r²SCAN predicts that the scandium aluminum arsenide Sc6AlAs2 (space group P-62m) has an interband ε2 (3 eV) of 9.4 and an interband ε2 (5 eV) of 8.4.

r²SCAN gives CoSbS2 (space group R-3m) an interband ε2 (3 eV) of 13 and an interband ε2 (5 eV) of 6.0.

r²SCAN predicts that the lanthanum palladium arsenide La2Pd8As (space group Amm2) has an interband ε2 (0.5 eV) of 59, an interband ε2 (0.75 eV) of 41, an interband ε2 (1 eV) of 35, an interband ε2 (1.25 eV) of 31, an interband ε2 (1.5 eV) of 30 and an interband ε2 (2 eV) of 24.

r²SCAN gives Rh2NiSn (space group I4/mmm) an interband ε2 (0.5 eV) of 27, an interband ε2 (0.75 eV) of 21, an interband ε2 (1 eV) of 28, an interband ε2 (1.25 eV) of 31, an interband ε2 (1.5 eV) of 28 and an interband ε2 (2 eV) of 28.

r²SCAN gives the barium zinc gallium germanide Ba2Zn3GaGe4 (space group P-4m2) an interband ε2 (0.5 eV) of 27, an interband ε2 (0.75 eV) of 17, an interband ε2 (1 eV) of 14, an interband ε2 (1.25 eV) of 14, an interband ε2 (1.5 eV) of 17 and an interband ε2 (2 eV) of 22.

r²SCAN gives the Mg-Hf-Zn compound MgHfZn6 (space group Amm2) an interband ε2 (0.5 eV) of 90, an interband ε2 (0.75 eV) of 46, an interband ε2 (1 eV) of 35, an interband ε2 (1.25 eV) of 31, an interband ε2 (1.5 eV) of 31 and an interband ε2 (2 eV) of 29.

r2SCAN+rVV10 predicts that the barium platinum bismuth arsenide BaPtBiAs (space group Cmcm) has an interband ε2 (3 eV) of 8.8 and an interband ε2 (5 eV) of 8.8.

r²SCAN gives Ni6In2N (space group P4/mmm) an interband ε2 (3 eV) of 12 and an interband ε2 (5 eV) of 9.3.

r²SCAN gives the Sc-Pt-Ag-Ga compound Sc4Pt2AgGa (space group R-3m) an interband ε2 (0.5 eV) of 97, an interband ε2 (0.75 eV) of 41, an interband ε2 (1 eV) of 22, an interband ε2 (1.25 eV) of 12, an interband ε2 (1.5 eV) of 9.1 and an interband ε2 (2 eV) of 6.3.

r2SCAN+rVV10 gives Ni3PdSe8 (space group C2/m) an interband ε2 (3 eV) of 9.1 and an interband ε2 (5 eV) of 3.9.

r²SCAN predicts that the Zr-Ir-Pd compound Zr4Ir3Pd (space group Pm) has an interband ε2 (0.5 eV) of 70, an interband ε2 (0.75 eV) of 43, an interband ε2 (1 eV) of 33, an interband ε2 (1.25 eV) of 25, an interband ε2 (1.5 eV) of 22 and an interband ε2 (2 eV) of 19.

r²SCAN predicts that the titanium iridium silicide TiIrSi (space group P-62m) has an interband ε2 (0.5 eV) of 46, an interband ε2 (0.75 eV) of 31, an interband ε2 (1 eV) of 26, an interband ε2 (1.25 eV) of 26, an interband ε2 (1.5 eV) of 26 and an interband ε2 (2 eV) of 24.

r²SCAN predicts that titanium(III) phosphide (TiP) (space group P63/mmc) has an interband ε2 (3 eV) of 13 and an interband ε2 (5 eV) of 12.

r²SCAN predicts that the Y-Ni-Cu-Ga compound YNi2CuGa4 (space group R-3m) has an interband ε2 (3 eV) of 15 and an interband ε2 (5 eV) of 10.

r²SCAN predicts that SrNiAs2 (space group Cmcm) has an interband ε2 (0.5 eV) of 59, an interband ε2 (0.75 eV) of 35, an interband ε2 (1 eV) of 23, an interband ε2 (1.25 eV) of 17, an interband ε2 (1.5 eV) of 16 and an interband ε2 (2 eV) of 12.

r2SCAN+rVV10 predicts that the tantalum nickel telluride TaNiTe2 (space group Pmna) has an interband ε2 (3 eV) of 11 and an interband ε2 (5 eV) of 9.8.